Computed values

## amorphous Si₃N₄ with surface densities of 4.3 NH₂ and 4.3 NH per nm², Mo(CO)6 adsorbed on a full inhibitor layer of 2,2,6,6-tetramethyl-3,5-heptanedione (enol) (bound by Hthd + NH2* → C11H19O2* + NH3; 1.7 per nm²), simulation cell cross-section 1.16 nm²
ωB97M-V//r2SCAN+rVV10 results
remark: not checked against measurements; one patch of a glass that a learned potential made; the slab has a lower form
energy change on adsorption of the intact molecule (negative if bound): -0.50 eV

## amorphous SiO₂ surface bearing 4.1 OH groups per nm², methoxo(methyl)bis(methylcyclopentadienyl)hafnium adsorbed on a full inhibitor layer of butylphosphonic acid (bound by BuPO3H2 + OH* → PC4H10O3* + H2O; 3.4 per nm²), simulation cell cross-section 1.45 nm²
rev-vdW-DF2//r2SCAN+rVV10 results
remark: not checked against measurements; one patch of a glass that a learned potential made; the slab has a lower form
energy change on adsorption of the intact molecule (negative if bound): -0.95 eV

## clean W(110), (cyclopentadienyl)tris(dimethylamido)hafnium adsorbed on a full inhibitor layer of acetylacetone (enol) (bound by Hacac → C5H7O2* + ½ H2; 2.7 per nm²), simulation cell cross-section 1.48 nm²
r2SCAN+rVV10 results
remark: not checked against measurements
energy change on adsorption of the intact molecule (negative if bound): -0.81 eV

## clean Ru(0001), tetraisopropoxohafnium adsorbed on a full inhibitor layer of aniline (bound by aniline → C6H6N* + ½ H2; 1.9 per nm²), less one molecule per cell,, simulation cell cross-section 1.57 nm²
rev-vdW-DF2//r2SCAN+rVV10 results
remark: not checked against measurements
energy change on adsorption of the intact molecule (negative if bound): -2.09 eV

## amorphous Al₂O₃ surface bearing 7.2 OH groups per nm², MoOCl4 adsorbed on a full inhibitor layer of acetylacetone (enol) (bound by Hacac + OH* → C5H7O2* + H2O; 3.6 per nm²), less one molecule per cell,, simulation cell cross-section 1.11 nm²
HSE06-D3(BJ)//r2SCAN+rVV10 results
remark: not checked against measurements; a better pose may have been missed; its electronic state is in doubt; one patch of a glass that a learned potential made; the slab has a lower form
energy change on adsorption of the intact molecule (negative if bound): -0.71 eV

## bare Cu(111), tricarbonyl(trimethylenemethane)ruthenium adsorbed on a full inhibitor layer of iodoethane (bound by EtI → C2H5* + I*; 2.7 per nm²), 1.48 nm² cell
rev-vdW-DF2//r2SCAN+rVV10 results
remark: not checked against measurements
energy change on adsorption of the intact molecule (negative if bound): -0.36 eV

## amorphous HfO2 with 6.7 OH per nm², (1-ethyl-1,4-cyclohexadiene)(ethylbenzene)ruthenium adsorbed, 1.19 nm² cell
HSE06-D3(BJ)//r2SCAN+rVV10 results
remark: not checked against measurements; crowded by its periodic images; one patch of a glass that a learned potential made
energy change on adsorption of the intact molecule (negative if bound): -1.64 eV

## clean Mo(110), (1-ethyl-1,4-cyclohexadiene)(ethylbenzene)ruthenium adsorbed, simulation cell cross-section 1.12 nm²
RPBE//r2SCAN+rVV10 results
remark: not checked against measurements; crowded by its periodic images; the adsorbed molecule has a nearly broken bond
energy change on adsorption of the intact molecule (negative if bound): -0.79 eV

## pristine TiN(100), aniline adsorbed, simulation cell cross-section 1.16 nm²
RPBE//r2SCAN+rVV10 results
remark: not checked against measurements
energy change on adsorption of the intact molecule (negative if bound): 0.18 eV